Computed values

According to ωB97M-V//PBE0-D3(BJ), the gas-phase reaction SbEt3 + HF → SbEt2F + C2H6 (remark: not checked against measurements; the barrier from the reactants' complex may be much higher) has an enthalpy of activation, ΔH‡, at T = 298 K for a single step, with separated reactants as the zero of enthalpy of 124.7 kJ mol⁻¹, a single-step Gibbs energy of the transition state relative to separated reactants at 298 K and 1 bar of 166 kJ mol⁻¹, a single-step Gibbs energy of the transition state relative to separated reactants at 500 K and 1 bar of 194 kJ mol⁻¹ and a single-step Gibbs energy of the transition state relative to separated reactants at 700 K and 1 bar of 222 kJ mol⁻¹.

At the transition-state theory on optB88-vdW//r²SCAN+rVV10 level, pivalic acid adsorbed on amorphous HfO2 with 6.7 OH per nm² (1.19 nm² cell, gas at 10 Pa) (remark: not checked against measurements; one patch of a glass that a learned potential made) shows a log₁₀ of the equilibrium fractional surface coverage of the undissociated molecule at 250 °C, reactions excluded of -0.1.

At the rev-vdW-DF2 level, hydrogen transfer from adsorbed SiH2Cl2 to the Si-terminated TiSi(210) surface (b < c < a setting) to form adsorbed SiHCl2 (remark: it probably has a faster way to split) shows a Si–H distance in the transition state, breaking bond of 1.85 Å, a magnitude of the TS imaginary frequency with the slab atoms held fixed of 165 cm^-1, a Bader charge on the adsorbate in the transition state (net) of -0.96 e and a zero-point energy correction to the forward activation energy of -0.06 eV.

According to HSE06-D3(BJ)//r²SCAN+rVV10, the reaction H(g) + Cl* → HCl(g) (abstraction by a radical) at a surface Si atom on Cl-covered Si(001)-(2×1) whose reaction site has one Ge atom directly underneath (2.36 nm² supercell) (remark: not checked against measurements) has a pre-reaction adsorption energy, negative when bound of -0.02 eV, a reaction energy with both reactants and products at infinite separation of -0.31 eV, a ΔE_rxn from the separated reactants to the adsorbed products, prior to desorption of -0.55 eV and a desorption energy of the gaseous product of 0.24 eV.

At the LDA level, anatase TiO2 co-doped with 1 In and 1 P on Ti sites per 8 formula units (stress-free, lowest-energy arrangement identified) (remark: the same calculation in r2SCAN+rVV10 missed its lab check; these methods wrongly put other TiO2 phases below rutile) shows an E − E_rutile of -44.5 meV per formula unit.

At the r²SCAN+rVV10 level, Pca2₁ HfO2 with 12.5% Y on cation sites, compensated by vacancies on 3.12% of O sites (fully relaxed, single Hf28Y4O62 SQS) shows a mean static dielectric constant at fixed strain of 22.0, a static dielectric tensor component ε_11 at fixed strain, with 1 along the long axis a of 19.1, a strain-clamped static dielectric constant ε_bb of 22.1 and a clamped static relative permittivity along the polar axis c of 24.8.

According to ωB97M-V/SMD//B3LYP-D4, the reaction in water in which H2O2, acting with the H3O⁺ cation, oxidizes the Ge–Si bond of Ge(SiH3)(OH)2-SiH3 (a molecular model of SiGe) (1 mol dm⁻³ preassociated etchant, 3 further water molecules treated explicitly, oxidation in more than one elementary step) (remark: this method missed its lab check; the change with temperature is unreliable; ωB97M-V's barriers for Ge and SiGe are far above those from measured etch rates) has a ΔG‡(80 °C, largest rise from reactants or any earlier minimum) of 93.6 kJ mol⁻¹ and a log10 of the reaction rate per bond in 1/s from the Eyring equation at 80 °C with the preassociated etchant complex at 1 M of -1.0.

At the LAK on r²SCAN geometries level, an O atom (bonded to 3 Ga; 3.26 Å from the defect) at interstitial H (charge +1; as a hydroxyl; nearest metals Ga at 2.4 Å, Ga at 2.4 Å, Ga at 2.7 Å, Ga at 2.7 Å and Ga at 2.7 Å) in amorphous-phase Ga2O3 (remark: such values missed their lab check; a learned potential made the glass) shows a ¹⁷O quadrupolar coupling constant C_Q of 5.86 MHz.

According to r²SCAN+rVV10//rev-vdW-DF2, SiF2I adsorbed on Si-terminated C54-TiSi2(111) (remark: the same calculation in rev-vdW-DF2 missed its lab check) has a reaction energy of formation from gaseous HF, SiH4, HI and H2 of -4.13 eV.

According to ωB97X-D3(BJ), gaseous CoCl2(tmeda)⁺ (quintet, cation of: dichloro(tetramethylethylenediamine)cobalt) has a ZPE of 6.336 eV.

According to r²SCAN+rVV10, Al/Ta co-substituted Pca2₁ Hf0.5Zr0.5O2 (Al on 12.5% of cation sites, Ta on 12.5% of cation sites) (cell and ions relaxed to zero stress, single Hf12Zr12Al4Ta4O64 SQS cell, single-domain state, 1 along the long axis, 3 along P measured from the fluorite phase) has an unrelaxed-ion elastic constant C33 of 457 GPa.

According to RPBE//rev-vdW-DF2, Al(acac)Cl2* → Al(acac)Cl* + Cl* on the Al/Ir-terminated IrAl(110) surface (acac: acetylacetonate) (remark: this method puts whole depositions too far uphill) has a ΔE_r (each adsorbed species calculated separately) of -0.33 eV.